* tetragonal GaPdZr2 (space group P4/mmm), (110) slab, t_film = 8.5 Å: r²SCAN average distance from each atom to its closest neighbor 2.844 Å, film thickness measured between the outermost atomic centers 6.560 Å, separation of the closest pair of atoms 2.814 Å
* monoclinic C3Ge5Si5Sn3 (space group Pm), Bi replacing Ge (site 1 of 5), site fraction 1/10: BEEF-vdW (remark: doubtful: it includes the strain energy of another functional's geometry) ΔE_sub 1.97 eV
* tetragonal CoPdZn6 (space group P4/mmm), Pt replacing Pd, site fraction 1/4: PBEsol (remark: doubtful: it relaxed to a cell whose proportions differ from the given one's by over 8%) ΔE_sub -0.04 eV
* monoclinic CrF5Mn (space group C2/c), Al replacing Mn, site fraction 1/4: r²SCAN+rVV10 M_tot per cell 28 μB, largest single-site spin moment (m_max) 4.312 μB
* tetragonal Fe4MnNi4Pd (space group P4mm), Pt replacing Fe (site 2 of 4), Pt doping level: 25%: optB88-vdW (remark: doubtful) M_tot per cell 14.25 μB
* tetragonal O4TiW (space group I-4m2): TPSS (remark: doubtful: it includes the strain energy of another functional's geometry) ΔHf -2.36 eV/atom
* BaSr2Mg (space group C2/m), Cd substituting for Mg, 1 in 8: SCAN+rVV10 (remark: doubtful: it includes the strain energy of another functional's geometry) ΔE_sub -0.71 eV
* cubic double perovskite strontium aluminum niobate, Mo replacing Al, site fraction 1/4: LDA (remark: doubtful: the moment doesn't fit the electron count, so bands are partly filled on this k-mesh) M_tot per cell 2.332 μB, largest single-site spin moment (m_max) 1.423 μB
* tetragonal GeLa3N (space group P4/mbm): PBEsol bulk modulus B0 78 GPa
* CaRh2GeP (space group I4mm): LAK N(E) within ~0.4 eV of EF 0.459 states/eV per atom
* tetragonal CrLi2NaO4 (space group I-42m), (100) slab, t_film = 5.0 Å: r²SCAN computed E_gap 0.63 eV
* monoclinic Al2AsGa4Sb5 (space group C2), (100) slab, t_film = 12.8 Å: PET-OMAD-S (machine-learned potential) specific surface energy 0.56 J/m^2
* tetragonal CoGaPdTi (space group I-4m2), Zn replacing Ga, site fraction 1/8: r²SCAN ΔE_sub 0.36 eV
* CrN (space group I4/m), W substituting for Cr, 1 in 12: r²SCAN lattice parameter a 7.585 Å, mean dopant-site bond length (CN = 4) 1.978 Å, lattice volume change on a per-atom basis 1.591 %
* titanium trisulphide, two-dimensional structure: HSE06 electron affinity χ 4.67 eV
* hexagonal Al5La3Ni (space group P-62m), Sn replacing Al (6-fold site), Sn doping level: 20%: r²SCAN N(E) within ~0.4 eV of EF 0.563 states/eV per atom